Formula, Case, Theory, Remark, Result
WSe₂ multilayer of 6 layers in AbA CaC AbA CaC AbA BcB order, "bottom-up stacking notation, uppercase anions", r2SCAN+rVV10, -, "lattice const. (fixed to the 1L value) 3.303 Å; out-of-plane potential difference (top minus bottom, in vacuum) -49.2 mV; 2D polarization P_z (+z upward, normal to the layers) -0.436 pC/m"
"WSSe homobilayer with atomic sequence S-W-Se-Se-W-S from the bottom, on the sliding pathway from AbA BcB to AbA CaC", "under 8 GPa of vertical compressive stress, atomic planes lettered upward, capitals mark anions", DFT (LDA), not checked against measurements, "lattice const. (fixed to the 1L value) 3.191 Å; shift in the vacuum electrostatic potential step, Δ(V_above − V_below) 246.3 mV; out-of-plane 2D switchable polarisation (magnitude of ΔP_z/2) 1.090 pC/m; barrier to relative in-plane translation of the layers 67.45 meV per unit cell; areal sliding energy barrier 7.649 meV/Å^2; maximum interlayer shear stress 2083 MPa"